According to HSE06, AlPb2TaO6 (I4/m) (on the lattice of ScPb2TaO6) has a theoretical electronic band gap of 3.75 eV.

At the r²SCAN level, Ag1 Cr4 O8 Zn1 (#216) shows a theoretical electronic band gap of 0.00 eV.

At the AM05 level, rock-salt thallium(I) chloride (-2% (110) biaxial strain) shows a theoretical electronic band gap of 2.28 eV. Experimentally, unstrained TlCl (CsCl structure, Pm-3m) has a band gap of 3.25 eV (4.2 K, indirect, X6+ to R6-).

According to B1WC, As2 Ba1 Ge2 (#105) (applied [001]–[100] shear of +4.5%) has a theoretical electronic band gap of 0.82 eV.

According to B3LYP, Ac1 Bi1 K2 Te4 (#10) has a theoretical electronic band gap of 2.44 eV.

According to PBEsol0, Mg3Cd2ZnSe6 (P3m1) has a theoretical electronic band gap of 2.72 eV.

At the DSH level, C6H4S4 (P-1) shows a theoretical electronic band gap of 3.87 eV.

At the r²SCAN level, CaMg5Se6 (C2/m) shows a theoretical electronic band gap of 2.81 eV.

According to HSE06, Ba3SrZn3Cl14 (P31m) has a theoretical electronic band gap of 5.46 eV.

At the PBEsol level, Co3 Ge3 Pd1 Si1 (#8) (-1.6% (100) biaxial strain) shows a theoretical electronic band gap of 0.00 eV.

At the optB88-vdW level, HfO2 (Pca21) (-2.25% uniaxial strain along [001]) shows a theoretical electronic band gap of 4.45 eV. Experiment gives unstrained HfO2 (monoclinic, P21/c) a band gap of 5.8 eV.

At the RS-DDH level, S (P3221) (+1% uniaxial strain along [0001]) shows a theoretical electronic band gap of 3.66 eV. When unstrained S (Fddd) is measured, the band gap is 2.5 eV.